Crystal, System, Functional, Remark, Result
interstitial F in amorphous InGaZnO4, "at a site where it rests at charge -1 as a fluoride ion, with F bonded to Ga at 2.02 Å, In at 2.22 Å, Zn at 2.29 Å, Fermi level at the conduction band minimum, against ½F2", HSE06 (relaxed in HSE06), a learned potential made the glass; not checked against measurements; one site in one model, E^f (q = -1) -2.74 eV
"CCHCHCHCHC* on O-precovered Ir(111), 5.8 O nm⁻²", A = 1.03 nm², optB88-vdW//rev-vdW-DF2, the same calculation in rev-vdW-DF2 missed its lab check on clean surfaces, "ΔEf [CH₄(g)/H₂(g) reference] 6.48 eV; change in adsorbate binding energy from the clean surface (positive = weakened, negative = strengthened) 0.95 eV"
AlO adsorbed on Mo(110), -, r2SCAN+rVV10//rev-vdW-DF2, the same calculation in rev-vdW-DF2 missed its lab check, "formation energy relative to Al(s), H₂O(g) and H₂(g) -2.06 eV"
Ru(10-15) with adsorbed CH₂, -, RPBE//rev-vdW-DF2, the same calculation in rev-vdW-DF2 missed its lab check, ΔEf [CH₄(g)/H₂(g) reference] 0.85 eV
Rh(111) with adsorbed P2, -, RPBE//rev-vdW-DF2, "the same calculation in rev-vdW-DF2 missed its lab check; a pose with a barely broken bond is lower; some starts fell apart, so it may be short-lived", ΔEf [PH₃(g)/H₂(g) reference] -2.68 eV
self-trapped hole center in the peroxide configuration (q = +2) in amorphous In-Ga-Zn oxide (1:3:6 cation ratio), "on atoms within a few Å of an O site at the top of the valence band, originally bonded to Ga at 1.86 Å, Zn at 1.92 Å, In at 2.11 Å, Fermi level at the conduction band minimum, against the perfect film", DFT-HSE06, "a learned potential made the glass; not checked against measurements, and a related check on crystals missed; one site in one model", E^f (q = +2) 4.30 eV